Computed values

Compound  Symmetry  Case  Theory  Remark  Valence-band DOS effective mass m_d* from HSE06 [mₑ]
luzonite AlGa3As4  -  -  HSE06 with spin-orbit coupling where it matters, at 300 K  -  0.68
AlIn3P4  I-42m  -  HSE06 with spin-orbit coupling where it matters, at 300 K  -  0.75
sulvanite-type VCu3Te4  -  -  HSE06 with spin-orbit coupling where it matters, at 300 K  -  0.74
zinc-blende InP  F-43m  -  HSE06 with spin-orbit coupling where it matters, at 300 K  -  0.88
Ag3ZnF6  P21/c  -  HSE06 with spin-orbit coupling where it matters, at 300 K  without spin-orbit coupling  19.60
HoInTe2  R-3m  -  HSE06 with spin-orbit coupling where it matters, at 300 K  without spin-orbit coupling  0.15
Al2GaAs3  Cc  -  HSE06 with spin-orbit coupling where it matters, at 300 K  -  0.68
HfCuTlSe3  Cmcm  -  HSE06 with spin-orbit coupling where it matters, at 300 K  -  1.16
FeSi-type RuSi  -  -  HSE06 with spin-orbit coupling where it matters, at 300 K  -  2.61
MoTbB4  Pbam  -  HSE06 with spin-orbit coupling where it matters, at 300 K  without spin-orbit coupling  1.10
Cu2SiTe2Se  Cmc2_1  -  HSE06 with spin-orbit coupling where it matters, at 300 K  -  0.94
B3 AlSb  -  -  HSE06 with spin-orbit coupling where it matters, at 300 K  -  0.61
InSbTe  Pnma  -  HSE06 with spin-orbit coupling where it matters, at 300 K  -  0.97
Ba3(BO3)As  P63/mmc  carriers: holes  HSE06 with spin-orbit coupling where it matters, at 300 K  -  3.56